Crystal, Space group, System, Theory, Remark, Result
the reaction CH3NC(CH3)NC* → CH3CNCH3* + CN* on Al/Ni-terminated NiAl(110), -, -, harmonic transition-state theory on r2SCAN+rVV10//rev-vdW-DF2, the same calculation in rev-vdW-DF2 missed its lab check on barriers, "log10 of the forward rate constant in s⁻¹ (200 °C) 6.6; log10 of the forward rate constant in s⁻¹ (300 °C) 7.6; log10 of the forward rate constant in s⁻¹ (400 °C) 8.3; log10 of the backward rate constant in s⁻¹ (300 °C, per site at unit coverages) 5.2"
Sc, P63/mmc, slip by 1/3[-12-10] on (10-10), PBEsol on r2SCAN geometries, not checked against measurements, unstable stacking fault energy (relaxed only along the normal) 232 mJ/m²
reaction CH3CH2OH* + Cl* → CH3CH2O* + HCl* on Rh(111) precovered with 6.0 Cl per nm², -, A = 1.01 nm², harmonic transition-state theory on RPBE//rev-vdW-DF2, -, "log10 of the forward rate constant in s⁻¹ (200 °C, per site at unit coverages) -5.3; log10 of the forward rate constant in s⁻¹ (300 °C, per site at unit coverages) -2.3; log10 of the forward rate constant in s⁻¹ (400 °C, per site at unit coverages) -0.2; log10 of the backward rate constant in s⁻¹ (300 °C, per site at unit coverages) 7.2"
"Si(100)-(2×1), with one Cl on each dimer atom", -, "surface Si atom (bonded to 4 Si and Cl; 2.9 Å below the adsorbate-free surface's top heavy atom) beside intact adsorbed 1,3-dimethylimidazol-2-ylidene, coverage 0.85 per nm²", HSE06 ΔSCF on r2SCAN+rVV10 geometries, a bond of the surface opens, "core-level Si 2p3/2 binding energy (from the vacuum level of the adsorbate-free surface, calibrated to one measured line) 105.49 eV; core-level Si 2p3/2 binding-energy shift (relative to the substrate's own line) 0.42 eV"
aqueous [MnF3(H2O)3], -, "octahedral, quintet", ωB97M-V/SMD//B3LYP-D4 with no outer waters, -, HOMO energy -10.602 eV; LUMO energy (may be a diffuse state) -0.588 eV; continuum solvation energy -173.0 kJ/mol; dipole moment 12.87 D
alpha-quartz silicon dioxide, -, "N-Mg pair (N_O–Mg_Si), charge -1, spin 1, about C1 symmetry, nucleus: O with 2 Si at 1.60 to 1.62 Å, 2.71 Å from the atom with the most spin", DD-PBE0 on HSE06 geometries, -, isotropic ¹⁷O hyperfine coupling a -3.77 MHz; axial ¹⁷O hyperfine coupling b (A∥ = a + 2b) -1.06 MHz; quadrupole coupling eQVzz/h of ¹⁷O -5.27 MHz; net spin on the atom (in its Voronoi cell) 0.013 electrons
amorphous InGaZnO4 quenched at 3 K/ps, -, "In atom (neighbours O at 2.02, 2.03, 2.14, 2.26 and 2.61 Å; nearest metal Ga at 3.16 Å; 4.32 Å from the defect) at an O vacancy (charge +1; the missing O was bonded to 3 Ga; nearest metals Ga at 1.8 Å, Ga at 2.0 Å, Ga at 2.4 Å, Ga at 2.8 Å and Zn at 3.4 Å)", HSE06 on r2SCAN geometries, a learned potential made the glass; this form is never the stable one in HSE06, net s spin on the atom (in its PAW sphere) -0.001 electrons; net p spin on the atom (in its PAW sphere) -0.001 electrons; net d spin on the atom (in its PAW sphere) 0.000 electrons
gas-phase reaction CH3NC(CH3)NCO → CH3NC(CH3)N + CO, -, -, a collision-limit estimate on r2SCAN-D4//PBE0-D3(BJ) with Lindemann falloff, "not checked against measurements; a species has a lower, rearranged form; the products need a change of spin", "log10 of an upper bound on the rate constant in s⁻¹ (300 °C, in 100 Pa of N2) -10.6"
"aqueous conversion of [Y(OH)2(H2O)5]⁺ (capped octahedral, singlet) to [Y(OH)2(H2O)6]⁺ (dodecahedral, singlet)", -, reaction balanced with liquid water, r2SCAN-D4/SMD//B3LYP-D4 with no outer waters, not checked against measurements, standard Gibbs energy change at 25 °C 1.8 kJ/mol
pair of neutral Mg and Sr atoms in vacuum, -, in the lowest electronic state located, scalar-relativistic r2SCAN, -, energy of the next electron configuration found above the lowest (0.3 Å apart) 0.97 eV; energy of the next electron configuration found above the lowest (0.35 Å apart) 0.99 eV; energy of the next electron configuration found above the lowest (0.6 Å apart) 0.49 eV; energy of the next electron configuration found above the lowest (0.7 Å apart) 0.31 eV; energy of the next electron configuration found above the lowest (0.8 Å apart) 0.59 eV; energy of the next electron configuration found above the lowest (0.9 Å apart) 0.56 eV
Co (cobalt), "P63/mmc, No. 194", "unsupported (0001) film with a thickness of 1.78 nm, made, 9 monolayers", r2SCAN on rescaled PBEsol geometries, not checked against measurements, excess energy over the bulk crystal (0 K) 0.162 eV/atom; excess energy per nominal surface area (0 K) 2.20 J/m²
amorphous InGaZnO_x (In/Ga/Zn molar ratio 1/3/2), -, "Zn atom (bonded to 4 O and 1 H; to 4 O without the defect; 2.06 Å from the defect) at interstitial H (charge -1; as H on metal; nearest metals Zn at 1.7 Å, Zn at 2.1 Å, Ga at 2.5 Å, In at 3.2 Å and Zn at 3.4 Å)", HSE06 on r2SCAN geometries, such values missed their lab check; a learned potential made the glass; usually not the lowest form at this charge, quadrupole coupling C_Q of ⁶⁷Zn 18.1 MHz
alpha-aluminium oxide, "R-3c, No. 167", "Sb replacing Al, overall spin moment 0 μB when the defect charge is +2, 1 μB when it is +1", r2SCAN + one-dimensional multiphonon theory with HSE06 coupling, "one charge is never the lowest (negative U); from an extrapolated curve; other routes probably dominate; such values missed their lab check badly, and real capture can be far faster", direct multiphonon capture cross-section at 300 K (electron capture at charge +2) 3.8e-16 cm²
ZrSiO4 (zirconium orthosilicate), "I41/amd, No. 141", Au replacing Si, HSE06, "spin-orbit coupling matters here, and is left out; less sure for a partly filled d or f shell; the host's gap may be too narrow", transition level above valence band (+1/0) 1.11 eV; transition level below conduction band (+1/0) 5.34 eV; transition level above valence band (0/-1) 1.93 eV; transition level below conduction band (0/-1) 4.52 eV; transition level above valence band (-1/-2) 3.43 eV; transition level below conduction band (-1/-2) 3.02 eV
"HfO2 (amorphous, 6.7 surface OH per nm²)", -, "surface O atom (bonded to 2 H and Hf; donating an H bond to O; 1.2 Å below the adsorbate-free surface's top heavy atom) beside reacted Si(nPr)Cl3 (split into C3H7Cl2Si (on O) and Cl (on Hf)), θ = 0.84 nm⁻²", r2SCAN+rVV10, "one small patch, and a learned potential made the glass; other products may be lower", shortest bond length O-H 0.96 Å; longest bond length O-H 1.03 Å; bond length O-Hf 2.17 Å; hydrogen-bond length from H to its acceptor (donated to O) 1.50 Å
bare (100)-oriented Si0.5Ge0.5 surface reconstructed into a p(2×2) pattern of tilted dimers, -, "reaction Si2H6 → SiH2(SiH3)* + H*, supercell area of 1.22 nm²", HSE06-D3(BJ)//r2SCAN+rVV10, not checked against measurements; one random arrangement of the alloy, reaction energy (from the separated reactants to the adsorbed products) -2.01 eV